Computed values

crystal; symmetry; case; functional; remark; result; observed
γ-TiAl; P4/mmm; +1.2% biaxial strain in the (100) plane; DFT (PBEsol); without LO-TO splitting; highest phonon wavenumber at q = 0 (without LO–TO splitting) 297 cm^-1; -
platinum; Fm3̄m; -; DFT (PBEsol); -; "lattice parameter a 3.917 Å; mass density 21.57 g/cc; average nearest-neighbour interatomic distance 2.769 Å; shortest interatomic distance involving Pt 2.769 Å"; a = 3.923 Å (fcc, 298 K, X-ray diffraction), density 21.45 g/cm³ (native platinum)
yttrium tritelluride; Cmcm; sheared by +1.5% between the [010] and [001] axes; DFT-LDA; -; density of states within about 0.2 eV of the Fermi energy 0.242 states/eV per atom; -
TiCoPtRu; Pmmm; -; DFT (PBEsol); -; "density of states within about 0.2 eV of the Fermi energy 0.957 states/eV per atom; Fermi velocity averaged over the Fermi surface 3.490 10⁵ m/s"; -